DFT results

PBE run on Ti2WPtSi4 in Pm finished: volume = 15.1 Å³ per atom